DFT results

crystal & symmetry & system & method & remark & result \\
\hline
TaMo & C2/m & - & HSE & - & average DOS within approximately ±0.2 eV of the Fermi level 0.566 states/eV per atom \\
cubic perovskite BaNbO3 & Pm-3m & at 15 GPa & rMS-RPBEl & - & average DOS within approximately ±0.2 eV of the Fermi level 0.226 states/eV per atom \\
CaNi3 & R-3m & - & r²SCAN & - & average DOS within approximately ±0.2 eV of the Fermi level 0.890 states/eV per atom; Fermi-surface average of v_F 3.051 10⁵ m/s \\
fluorite-type AuIn2 & - & -0.8% uniaxial strain along [111] & MS1 & - & average DOS within approximately ±0.2 eV of the Fermi level 0.326 states/eV per atom; Fermi-surface average of v_F 11.89 10⁵ m/s; elastic strain energy -0.246 meV atom⁻¹; σ (uniaxial, tension positive) -0.012 GPa \\
Ti2TaCu3 & Pmmm & - & HSE12s & doubtful: it relaxed to a cell whose proportions differ from the given one's by over 8% & average DOS within approximately ±0.2 eV of the Fermi level 0.716 states/eV per atom \\
In2AgZn & P4mm & - & AM05 & - & average DOS within approximately ±0.2 eV of the Fermi level 0.366 states/eV per atom \\
Cu4SnSb & C2/m & on the lattice of Au4SnSb & HSE & doubtful: a control may not isolate what it is meant to, or may not be quite as described & average DOS within approximately ±0.2 eV of the Fermi level 0.340 states/eV per atom \\
S & P42/mnm & - & HSE06+D3(BJ) & - & average DOS within approximately ±0.2 eV of the Fermi level 0.326 states/eV per atom; Fermi-surface average of v_F 8.054 10⁵ m/s \\
HfAu3 & I4/mmm & - & r²SCAN & - & average DOS within approximately ±0.2 eV of the Fermi level 0.442 states/eV per atom; Fermi-surface average of v_F 6.643 10⁵ m/s; direction-averaged ω_p 5.614 eV; in-plane Drude plasma frequency 6.006 eV; free-carrier plasma energy in the c direction 4.733 eV; ⟨ρλ⟩ (orientational average) 11.59 10⁻¹⁶ Ω m² \\
WGe2 & I4/mmm & +2% biaxial strain in the (001) plane, other dimensions held & LDA & - & average DOS within approximately ±0.2 eV of the Fermi level 0.279 states/eV per atom; Fermi-surface average of v_F 4.352 10⁵ m/s; elastic strain energy 17.00 meV atom⁻¹; average in-plane stress (tensile positive) 9.001 GPa \\
RhCu2Zn4 & I4/mmm & - & OFR2 & - & average DOS within approximately ±0.2 eV of the Fermi level 0.315 states/eV per atom \\
MAX-phase Ti2AlN & - & - & r²SCAN & - & average DOS within approximately ±0.2 eV of the Fermi level 0.447 states/eV per atom \\
PdCd & Pnma & - & LDA & - & average DOS within approximately ±0.2 eV of the Fermi level 0.408 states/eV per atom \\
Pt4Au & C2/m & - & r²SCAN+SOC & - & average DOS within approximately ±0.2 eV of the Fermi level 1.201 states/eV per atom \\
SrAu & R-3m & - & r²SCAN+SOC & - & average DOS within approximately ±0.2 eV of the Fermi level 0.515 states/eV per atom; Fermi-surface average of v_F 5.843 10⁵ m/s \\
Zr2CuH2 & I4/mmm & on the lattice of Zr2PdH2 & LDA & - & average DOS within approximately ±0.2 eV of the Fermi level 0.714 states/eV per atom \\
K6Hg3O & C2/m & at 2 GPa & GGA-PBEsol & - & average DOS within approximately ±0.2 eV of the Fermi level 0.517 states/eV per atom \\
AuBeAs & P63mc & - & r²SCAN+D4 & - & average DOS within approximately ±0.2 eV of the Fermi level 0.075 states/eV per atom \\
ordered Ti2Ga0.5In0.5 & P-6m2 & - & LDA & - & average DOS within approximately ±0.2 eV of the Fermi level 1.243 states/eV per atom \\
Hf2RuRh & P4/mmm & - & HSE & - & average DOS within approximately ±0.2 eV of the Fermi level 0.456 states/eV per atom; Fermi-surface average of v_F 5.312 10⁵ m/s \\
Ru2CdAl3 & Cmmm & - & r²SCAN-L & - & average DOS within approximately ±0.2 eV of the Fermi level 0.337 states/eV per atom \\
TiNb2Mo3 & Cmm2 & +3.6% biaxial strain in the (100) plane, other dimensions held & GGA-PBEsol & - & average DOS within approximately ±0.2 eV of the Fermi level 1.104 states/eV per atom; elastic strain energy 55.52 meV atom⁻¹; average in-plane stress (tensile positive) 13.79 GPa \\
RuB2 & Pmmn & +1% biaxial strain in the (010) plane, other dimensions held & LDA & - & average DOS within approximately ±0.2 eV of the Fermi level 0.224 states/eV per atom \\
Sc2Se & P63mc & - & TASK & - & average DOS within approximately ±0.2 eV of the Fermi level 1.027 states/eV per atom \\
Pd2Ni2GeSi & P4mm & - & r²SCAN & - & average DOS within approximately ±0.2 eV of the Fermi level 0.148 states/eV per atom; direction-averaged ω_p 3.559 eV; in-plane Drude plasma frequency 3.632 eV; free-carrier plasma energy in the c direction 3.411 eV; ⟨ρλ⟩ (orientational average) 26.19 10⁻¹⁶ Ω m²; ρ_0λ within the basal plane 24.62 10⁻¹⁶ Ω m² \\
TaRhFe & P63/mmc & - & MS-PBEl & - & average DOS within approximately ±0.2 eV of the Fermi level 0.549 states/eV per atom \\
TaRuIrRh & Pmmm & on the lattice of TaRuIrCo & SCAN+rVV10 & - & average DOS within approximately ±0.2 eV of the Fermi level 0.609 states/eV per atom; Fermi-surface average of v_F 5.465 10⁵ m/s \\
AlB4As5 & R3m & - & WC & - & average DOS within approximately ±0.2 eV of the Fermi level 0.064 states/eV per atom \\
MnCoSi4 & P4/mmm & - & rSCAN & - & average DOS within approximately ±0.2 eV of the Fermi level 0.557 states/eV per atom; spin polarisation in the vicinity of the Fermi level -38.00 %; highest spin magnetic moment among all atomic sites 0.684 μ_B \\
NbPt & Pmma & +5.4% shear strain between [010] and [001] & r²SCAN & - & average DOS within approximately ±0.2 eV of the Fermi level 0.836 states/eV per atom; Fermi-surface average of v_F 4.132 10⁵ m/s; elastic strain energy 9.645 meV atom⁻¹; σ_shear 3.230 GPa \\
SrPt2ZnCd & I-4m2 & on the lattice of SrPt2ZnIn & GGA-PBEsol & - & average DOS within approximately ±0.2 eV of the Fermi level 0.391 states/eV per atom; direction-averaged ω_p 5.002 eV; in-plane Drude plasma frequency 4.609 eV; free-carrier plasma energy in the c direction 5.708 eV; ⟨ρλ⟩ (orientational average) 15.23 10⁻¹⁶ Ω m²; ρ_0λ within the basal plane 18.18 10⁻¹⁶ Ω m² \\
ZrNiCuSi2 & I-4m2 & - & GGA-PBEsol & - & average DOS within approximately ±0.2 eV of the Fermi level 0.280 states/eV per atom; G_H 90.85 GPa; Young's modulus E in the Hill approximation 232.2 GPa; elastic stiffness constant C11 264.5 GPa; elastic stiffness constant C12 111.4 GPa; elastic stiffness constant C13 133.0 GPa \\